First-principles data

crystal & case & method & remark & result \\
\hline
AlI3 adsorbed on Al-terminated γ-TiAl(110) precovered with 8.8 Cl per nm² & 1.37 nm² cell & rev-vdW-DF2 & this method missed its lab check on clean surfaces; the surface itself rearranges; the layer rearranges into a higher form than its reference, and a lower one may exist; the layer has a lower arrangement that the search missed; the search may have missed a lower arrangement of the layer; may include a further rebuilding of the surface; the layer is metastable & ΔE$_{ads}$ (negative for stable adsorption) -1.35 eV \\
Mo(PhMe)2 adsorbed on Mo(110) precovered with 9.1 NH per nm² & slab cell with a surface area of 1.75 nm² & optB88-vdW//rev-vdW-DF2 & the same calculation in rev-vdW-DF2 missed its lab check on clean surfaces; the layer has a lower arrangement that the search missed & ΔE$_{ads}$ (negative for stable adsorption) -0.77 eV; weakening of adsorption relative to the clean surface (positive if weaker) 1.17 eV \\
CO2 adsorbed on Rh(211) precovered with 9.4 CO per nm² & 1.07 nm² cell & optB88-vdW//rev-vdW-DF2 & the same calculation in rev-vdW-DF2 missed its lab check on clean surfaces & ΔE$_{ads}$ (negative for stable adsorption) -0.23 eV \\
W(NtBu)2(NMe2)2 adsorbed on fluorinated bixbyite In2O3(111), with 3.4 bridging F per nm² & undissociated, 0.56 molecules/nm² & RPBE-D3//r²SCAN+rVV10 & not checked against measurements; a bond of the surface opens & binding energy to the surface (negative if bound) -1.33 eV \\
O$_{3}$(ads) on Ir(211) with an initial acetylacetonate coverage of 1.6 per nm² & 1.82 nm² cell, acac: acetylacetonate & r²SCAN+rVV10//rev-vdW-DF2 & the same calculation in rev-vdW-DF2 missed its lab check on clean surfaces; includes a transfer of charge that depends on the cell, and is probably overstated; an adsorbed state may be short-lived; only a state on top of the layer, and a chemisorbed one may have been missed; it may split as it lands; the layer has a lower arrangement that the search missed; the search may have missed a lower arrangement of the layer & ΔE$_{ads}$ (negative for stable adsorption) -0.81 eV \\
EtOH adsorbed on GaN(10-10), with one F on each top Ga and one H on each top N & undissociated, 1.01 molecules/nm² & ωB97M-V//r²SCAN+rVV10 & not checked against measurements & binding energy to the surface (negative if bound) -0.91 eV \\
Ru(acac)2(CO)2 adsorbed on Ru(0001) precovered with 4.4 C2H5 per nm² & 1.59 nm² cell, acac: acetylacetonate & optB88-vdW//rev-vdW-DF2 & the same calculation in rev-vdW-DF2 missed its lab check on clean surfaces; the layer rearranges into a higher form than its reference, and a lower one may exist; the search may have missed a lower arrangement of the layer & ΔE$_{ads}$ (negative for stable adsorption) -1.74 eV; weakening of adsorption relative to the clean surface (positive if weaker) 1.03 eV \\
H$_{2}$ on Si-terminated Mo$_{3}$Si(110) with 8.9 Cl atoms per nm² preadsorbed & slab cell with a surface area of 1.35 nm² & RPBE//rev-vdW-DF2 & the same calculation in rev-vdW-DF2 missed its lab check on clean surfaces & ΔE$_{ads}$ (negative for stable adsorption) 0.01 eV \\
Co(CO)$_{3}$(NO)* on Co/Si-terminated CoSi$_{2}$(110) & - & optB88-vdW//rev-vdW-DF2 & the same calculation in rev-vdW-DF2 missed its lab check; a bond is so stretched that an adsorbate may be little more than its pieces; a ligand is bound by another atom than usual & ΔE$_{ads}$ (negative for stable adsorption) -2.38 eV; reaction energy of formation from solid cobalt and the gases CH$_{4}$, H$_{2}$O, NH$_{3}$ and H$_{2}$ 5.86 eV \\
tricarbonyl(1,3-cyclohexadiene)ruthenium adsorbed on bare Cu(111) & undissociated, 1.14 molecules/nm² & r²SCAN+rVV10 & this method missed its lab check; partly dissociated, with a bond stretched by over 18%; at best metastable, as a reacted form is lower in r2SCAN+rVV10 & binding energy to the surface (negative if bound) -1.49 eV \\
CH$_{3}$ on NiAl(110) with mixed Al/Ni termination and a Me-amd precoverage of 3.0 per nm² & 1.64 nm² cell, Me-amd: N,N'-dimethylacetamidinate & rev-vdW-DF2 & this method missed its lab check on clean surfaces & ΔE$_{ads}$ (negative for stable adsorption) -1.60 eV \\
[Al(CH$_{3}$CH(CH$_{2}$)CH$_{3}$)2Cl] adsorbed on the RuAl(110) slab with both Al and Ru in its terminating layer & - & rev-vdW-DF2 & this method missed its lab check & ΔE$_{ads}$ (negative for stable adsorption) -2.61 eV; ΔE$_{form}$ (ref. Al(s), CH$_{4}$(g), HCl(g), H$_{2}$(g)) 1.40 eV \\
CO$_{2}$ on Ru/Si-terminated RuSi(110) (CsCl type) with 12.3 O/nm² precoverage & slab cell with a surface area of 0.97 nm² & optB88-vdW//rev-vdW-DF2 & the same calculation in rev-vdW-DF2 missed its lab check on clean surfaces; the surface itself rearranges; the layer has a lower arrangement that the search missed; the search may have missed a lower arrangement of the layer; may include a further rebuilding of the surface & ΔE$_{ads}$ (negative for stable adsorption) -0.32 eV; weakening of adsorption relative to the clean surface (positive if weaker) -0.11 eV \\
HBr on Si(111) terminated by one OH group per surface Si atom & undissociated, 0.87 molecules/nm² & ωB97M-V//r²SCAN+rVV10 & not checked against measurements; an idealized termination; at best metastable, as a reacted form is lower in r2SCAN+rVV10 & binding energy to the surface (negative if bound) -0.21 eV \\
octafluorocyclobutane adsorbed on hydroxylated monoclinic HfO2(001), with 7.6 bridging OH per nm² & undissociated, 0.95 molecules/nm² & RPBE-D3//r²SCAN+rVV10 & not checked against measurements & binding energy to the surface (negative if bound) -0.26 eV \\
Si$_{3}$H$_{8}$ adsorbed on Si-terminated tetragonal MoSi$_{2}$(112) precovered with 4.0 N(CH$_{3}$)$_{2}$ per nm² & slab cell with a surface area of 1.24 nm² & optB88-vdW//rev-vdW-DF2 & the same calculation in rev-vdW-DF2 missed its lab check on clean surfaces & ΔE$_{ads}$ (negative for stable adsorption) -0.61 eV; weakening of adsorption relative to the clean surface (positive if weaker) 0.03 eV \\